Calculations on the second intermediate in the aqueous cleavage of the V-O bond of VO(OH)2-OVO(OH)2 (a cluster model of V2O5) by HF with H3O⁺ (3 further explicit waters, etchant at 1 mol/L, its parts already together, a path on which the metal first binds the new group; at this point: with the bond whole and a new group other than water on the metal) with ωB97M-V/SMD//B3LYP-D4 yield a Wiberg bond order between the central V and the leaving O of 0.34, an IAO atomic charge at the V centre of 1.48 e, an IAO partial charge of the leaving oxygen atom of -0.74 e and a V–F Wiberg index for the newly created bond of 0.62.